DFT results

| compound | system | method | result |
|---|---|---|---|
| intermediate in the aqueous oxidation of the Si-Ge bond of SiH(GeH3)(OH)-GeH3 (a cluster model of SiGe) by H2O2 with HF | 3 further explicit waters, etchant at 1 mol/L, its parts already together, multistep oxidation; at this point: adduct | B3LYP-D4/C-PCM | Si–Ge distance to the leaving group 2.392 angstrom |
| the first intermediate in the aqueous cleavage of the Si-Ge bond of SiH(GeH3)(OH)-GeH3 (a cluster model of SiGe) by HF2⁻ with NH4⁺ | 3 further explicit waters, etchant at 1 mol/L, its parts already together, associative path; at this point: adduct | B3LYP-D4/C-PCM | Si–Ge distance to the leaving group 2.560 angstrom; new Si–F bond length 1.788 angstrom; angle between the newly formed bond and the leaving-group bond 176 ° |
| first intermediate in the cleavage of the Si–Ge bond of the SiGe cluster model Si(GeH3)(OH)2-GeH3 by OH⁻ in water | no further explicit waters, etchant at 1 mol/L, associative path; at this point: adduct | B3LYP-D4/C-PCM | Si–Ge distance to the leaving group 2.637 angstrom |
| third saddle point along the NH3-promoted aqueous hydrolysis of the Si-Ge bond of Si(GeH3)3-GeH3 (cluster model for SiGe) | 3 further explicit waters, etchant at 1 mol/L, associative path; at this point: H transfer | B3LYP-D4/C-PCM | Si–Ge distance to the leaving group 4.115 angstrom; magnitude of the unstable-mode frequency 1292 cm-1 |
| second transition state in the aqueous oxidation of the Si-Ge bond of SiF3-Ge(SiH3)3 (a cluster model of SiGe) by peracetic acid | 3 further explicit waters, etchant at 1 mol/L, multistep oxidation; at this point: Si-O forms | B3LYP-D4/C-PCM | Si–Ge distance to the leaving group 2.409 angstrom; magnitude of the unstable-mode frequency 62 cm-1; internuclear distance of the nascent Si–O bond 2.341 angstrom; angle of the bond being formed to the leaving-group bond 84 ° |
| second transition state in the aqueous oxidation of the Si-Ge bond of Si(GeH3)3-GeH3 (a cluster model of SiGe) by H2O2 with NH3 | 3 further explicit waters, etchant at 1 mol/L, its parts already together, multistep oxidation; at this point: Ge-O forms, Si-Ge breaks and O-O breaks | B3LYP-D4/C-PCM | Si–Ge distance to the leaving group 2.507 angstrom; magnitude of the unstable-mode frequency 479 cm-1 |
| Si(OH)2F-GeH3 cluster model of SiGe at the first transition state of silicon–germanium bond scission by HF2⁻ in water | 3 further explicit waters, etchant at 1 mol/L, associative path; at this point: Si-F forms | B3LYP-D4/C-PCM | Si–Ge distance to the leaving group 2.378 angstrom; magnitude of the unstable-mode frequency 125 cm-1; internuclear distance of the nascent Si–F bond 2.349 angstrom; angle of the bond being formed to the leaving-group bond 79 ° |
| the third transition state in the aqueous cleavage of the Si-Ge bond of SiH(OH)2-GeH3 (a cluster model of SiGe) by water (helped by NH3) | 3 further explicit waters, etchant at 1 mol/L, associative path; at this point: H transfer | B3LYP-D4/C-PCM | Si–Ge distance to the leaving group 4.192 angstrom; magnitude of the unstable-mode frequency 1380 cm-1 |